DFT results

We ran DFT-r2SCAN on amorphous silicon aluminum oxynitride (Al/(Si+Al) = 0.42, N/(N+O) = 0.34) (remark: a learned potential made the glass) and found that its static dielectric constant is 7.53.
We ran r²SCAN with HSE06's shift on amorphous Ge30Se51Te19 (remark: a learned potential made the glass) and found that its refractive index at 1550 nm is 2.782.
We ran r²SCAN+rVV10 on amorphous silicon calcium oxynitride (Ca/(Si+Ca) = 0.13, N/(N+O) = 0.43) (remark: a learned potential made the glass) and found that its density is 2.722 g/cm³, its Young's modulus is 128 GPa, its mean coordination of the cations is 4.25, its mean bond length is 1.826 Å and its formation energy is -2.12 eV/atom.
We ran r²SCAN with HSE06's shift on amorphous Si$_{0.59}$B$_{0.24}$Al$_{0.17}$O$_{1.795}$ (remark: a learned potential made the glass) and found that its theoretical Tauc gap is 7.38 eV and its refractive index at 633 nm is 1.476.